Simulation summary

Formula  System  Theory  Remark  Mean ICOHP in the starting surface of the iridium–iridium back bonds that remain intact, surface Ir subsequently bonded to 1 added N [eV]  Post-modification mean ICOHP of surviving Ir-Ir back bonds at surface Ir bonded to 1 added N [eV]
bare Ir(100) following nitrogen adsorption, 6.8 × 10¹⁴ cm⁻² N added  1.18 nm² cell  r2SCAN+rVV10  from a provisional projection  -1.62  -1.36